DFT results

Compound	Symmetry	Case	Theory	Remark	Result
barium copper chromium arsenide BaCuCrAs2	I-4m2, no. 119	(100) surface plane, 6.1 Å thick layer	WC	doubtful: the cells may differ in a second way, such as a distortion that only some of them made, so their differences needn't come from the stated change	net spin moment 0.55 μB per atom
Sr4Pt2Au	R-3m	(10-11) surface, 8.8 Å film	GGA-PBEsol	-	work function 2.59 eV
intermetallic Sc4ZrRu5	P4/mmm, no. 123	(110) surface plane, 9.0 Å thick layer	HSE	-	computed band gap 0.00 eV
In2AlAs3	P-3m1	neutral As vacancy (next to 6 In), 24-atom cell	GGA-PBEsol	-	mean outward NN displacement Δr around the defect 0.081 Å; greatest distance moved by any host atom 0.093 Å
sodium cadmium germanide Na6CdGe2	C2/m, no. 12	indium substitutional on cadmium, site fraction 1/4	r²SCAN+SOC	doubtful: it includes the strain energy of another functional's geometry	substitution energy E_sub 0.16 eV
potassium sodium vanadium oxide KNa2VO4	-	(100)-cut slab, approximately 14 Å thick, indexed in the ordered unit cell, with S on the outermost O sites	GGA-PBEsol	-	E_vac − E_CBM 4.30 eV
intermetallic NbRu3Ni2Al4	Amm2, no. 38	neutral niobium vacancy, 40-atom simulation cell, with respect to the elemental phases	PET-OMAD-S (machine-learned potential)	-	energy of formation 1.76 eV
intermetallic Y2Au3Al4Sn	C222, no. 21	-	r²SCAN	-	DOS within ~0.4 eV of EF 0.288 states/eV per atom
barium calcium manganese telluride BaCaMnTe3	Cmcm, no. 63	neutral antisite manganese on the tellurium sublattice (6-fold site), supercell of 36 atoms	r²SCAN	not the ground state	total magnetization of the cell 33 μB; maximum spin magnetic moment on a single atom 4.455 μB
La4PdAg3	Pmm2	neutral La interstitial, 32-atom cell	r²SCAN+SOC	-	DOS within ~0.4 eV of EF 0.919 states/eV per atom
barium strontium oxide BaSr3O4	Pm-3m, no. 221	bromine substitutional on oxygen (next to 2 Ba and 4 Sr), site fraction 1/16	r²SCAN+rVV10	doubtful: the moment doesn't fit the electron count, so bands are partly filled on this k-mesh	total magnetization of the cell 0.694 μB; maximum spin magnetic moment on a single atom 0.016 μB
Z-phase CrNbN	-	(110) surface plane, 6.4 Å thick layer	optB88-vdW	-	work function 3.68 eV
intermetallic NiAgAl3	P3m1, no. 156	neutral silver vacancy, supercell of 45 atoms	v2-sregTM	-	DOS within ~0.4 eV of EF 0.226 states/eV per atom
tantalum chromium nitride TaCrN	P31m, no. 157	(10-10) surface plane, 4.4 Å thick layer	HISS	-	net spin moment 0.93 μB per atom
Ga3InBP5	R3m, no. 160	aluminum substitutional on indium, site fraction 1/7	HSE	-	computed largest spacing between adjacent energy levels near the Fermi level 1.054 eV; computed occupied-unoccupied gap 1.054 eV
ZnCd3Si4As8	C2	-	PET-OMat-S (machine-learned potential)	-	aggregate shear-wave velocity VS 2.607 km/s; ΘD (elastic) 298.7 K
intermetallic IrCo4Ni3	P3m1, no. 156	(11-20) surface plane, 5.1 Å thick layer	GGA-PBEsol	-	average nearest-neighbor distance 2.356 Å; z_max − z_min of the slab's atomic positions 3.744 Å; minimum nearest-neighbour distance 2.319 Å
intermetallic Ru2Ni3Cu2	R3m, no. 160	-	MACE-MPA-0 (machine-learned potential)	-	bulk modulus K 195 GPa
Cs2CdGeTe4	I-42m	(100) surface, 9.0 Å film	GGA-PBEsol	-	computed smallest valence-to-conduction band gap at the same k-point 1.200 eV
intermetallic BaPtZn	P63/mmc, no. 194	-	r²SCAN	-	DOS within ~0.4 eV of EF 0.415 states/eV per atom
rhenium chloride ReCl3	R-3m, no. 166	fluorine substitutional on chlorine (site 3 of 3), site fraction 1/18	r²SCAN+rVV10	-	lattice constant a 10.24 Å; lattice parameter c 19.94 Å; doped-site bond distance d_avg, averaged over the 2 nearest neighbours 2.082 Å; relative variation of the volume per atom -1.719 %
intermetallic CaLa2Ag2Al7	R3m, no. 160	-	r²SCAN+rVV10	doubtful: it includes the strain energy of another functional's geometry	E_form -0.44 eV atom⁻¹
La2Rh4CuSn3	P-4m2	neutral La vacancy, 30-atom cell	GGA-PBEsol	-	DOS within ~0.4 eV of EF 0.558 states/eV per atom
palladium nickel boride PdNi2B	Cmcm, no. 63	gallium substitutional on boron, site fraction 1/6	GGA-PBEsol	-	DOS within ~0.4 eV of EF 0.780 states/eV per atom
magnesium cobalt phosphide MgCo6P4	P-6m2, no. 187	chlorine substitutional on phosphorus (9-fold site), site fraction 1/12	GGA-PBEsol	-	substitution energy E_sub 4.80 eV
intermetallic Mg5In2Ga	C2/m, no. 12	-	HSE	-	DOS within ~0.4 eV of EF 0.320 states/eV per atom
barium nickel oxide Ba3Ni2O6	I4/mmm, no. 139	(101) surface plane, 11.4 Å thick layer	HSE	doubtful: it includes the strain energy of another functional's geometry	E_surf 0.43 J m-2
intermetallic Ca5Ga	P4/mmm, no. 123	(110) surface plane, 5.3 Å thick layer	vdW-DF3-opt2	doubtful: it includes the strain energy of another functional's geometry	E_surf 0.58 J m-2
intermetallic TiPtAu	I4mm, no. 107	neutral antisite titanium on the gold sublattice, supercell of 27 atoms	LAK	-	DOS within ~0.4 eV of EF 0.617 states/eV per atom
intermetallic Sr5Ag2In	Fmmm, no. 69	-	r²SCAN+SOC	-	DOS within ~0.4 eV of EF 0.731 states/eV per atom
ytterbium rhodium silicide YbRh2Si2	I4/mmm, no. 139	copper substitutional on rhodium, site fraction 1/10	r²SCAN	-	substitution energy E_sub 2.03 eV
Ir2Co	C2/m	(100) surface, 9.3 Å film	MACE-MPA-0 (machine-learned potential)	-	E_surf 2.85 J m-2